With r2SCAN+U, we obtain for Cr5Nb2W2O18 (P-421m) a volume per atom of 10.7 A^3/atom.
Calculations on Ni5Pd3 (P4/mmm) with r2SCAN yield a volume per atom of 12.3 A^3/atom.
With r2SCAN, we obtain for BaBi2O6 (P-31m) a volume per atom of 17.5 A^3/atom.
With PBEsol, we obtain for Mo3Mn2C (R3) a volume per atom of 12.5 A^3/atom.